{"formula": "Al5Mg3BiLa12Se27", "sg": "#143", "xc": "DFT (r2SCAN)", "bulk modulus B [GPa]": 47}
{"formula": "Ni2TiSi2O8", "sg": "P21", "xc": "r2SCAN+U", "bulk modulus B [GPa]": 125}
{"formula": "Zn2Pt2ScBa3O3", "sg": "#123", "xc": "DFT (r2SCAN)", "bulk modulus B [GPa]": 72}
{"formula": "Zn2Ti3O8", "sg": "P63mc", "xc": "DFT (r2SCAN)", "bulk modulus B [GPa]": 164}